Q: What does HSE06 give for a (10-11) slab of Ac2S2Te (No. 164) (11.1-Å-thick slab)?
A: The computed minimum direct band gap is 1.661 eV.

Task: estimate the MS-PBEl result for InBiS (No. 12) (remark: doubtful: it includes the strain energy of another functional's geometry).
Answer: formation energy per atom -0.28 eV per atom